Ag2MgO4Sn [C2/c, monoclinic], substitutional palladium on the silver site (Pd_Ag); the study of a defect (r²SCAN+rVV10, against HSE06's band edges); defect formation energy at mid-gap under the most favorable growth conditions: 1.06 eV
LaPt [P63/mmc, hexagonal]; r2SCAN; ρ: 10.43 g/cm³; energy above the convex hull of competing phases: 53 meV atom⁻¹; cohesive energy: 6.02 eV per atom; DOS(E_F): 0.57 per eV per atom
AlAs2Nb2Si(001) surface [P-4m2, tetragonal], slab: large; the study of adsorption in BEEF-vdW (on RPBE's structures); σ_BEEF-vdW(ΔE_ads(H)): 0.08 eV; BEEF-vdW ensemble standard deviation of the OH adsorption energy: 0.14 eV; Bayesian error estimate (BEEF-vdW) for the difference in hydrogen and OH adsorption energies: 0.08 eV
N3Ti4Zn [P63/mmc, hexagonal]; r2SCAN; shear modulus: 126 GPa; modulus of elasticity in tension: 312 GPa
Ni9Si [P-1, triclinic]; r2SCAN; ρ: 8.82 g/cm³; energy above the convex hull of competing phases: 28 meV atom⁻¹; cohesive energy: 4.80 eV per atom; DOS(E_F): 1.09 per eV per atom
B4Ca3O12Pd3 [I-43d, cubic]; r²SCAN+rVV10; ρ: 4.01 g/cm³; energy above the convex hull of competing phases: 177 meV atom⁻¹; cohesive energy: 5.83 eV per atom
BiGeMn4 [P4/nmm, tetragonal]; r2SCAN; maximum local moment m_max: 3.71 μ_B; net magnetization: 0.03 T; modulus of the electron spin polarization P(E_F): 4 %; energy change from FM to the most stable non-FM ordering: -157 meV per magnetic atom
Sn(PO4)(OH)·H2O [P-1]; r2SCAN; ρ: 3.42 g/cm³; cohesive energy: 4.49 eV per atom
tetrapalladium sulfide(112) surface [P-421c, tetragonal]; the study of adsorption in HSE06+D4 (starting from r²SCAN's structures); H adsorption energy (HSE06+D4): -0.77 eV
CrSn6Ge6Te13 [P1], (01-1) surface; PBEsol; surface energy σ: 0.35 J m-2
O2RbSc2Sn [P-3m1, trigonal]; r2SCAN; bulk modulus B_0: 88 GPa
CuS4Se4Zr4 [F-43m, cubic]; r2SCAN; ρ: 4.64 g/cm³; energy above the convex hull of competing phases: 28 meV atom⁻¹; cohesive energy: 5.27 eV per atom; DOS(E_F): 0.34 per eV per atom
zinc molybdenum oxide [C2/m, monoclinic]; r2SCAN; E_f: -1.97 eV per atom; vs lab value: ZnMoO4 (P-1): formation enthalpy = -1139.7 kJ/mol
Ag2O7Sb2 [Fd-3m, cubic]; r2SCAN; theoretical energy gap: 0.00 eV
Ge2VO6 [C2/c]; r²SCAN+U; E_f: -2.01 eV per atom
Sr2MgCdAs2Te [R3m]; r²SCAN+rVV10; bulk modulus B_0: 48 GPa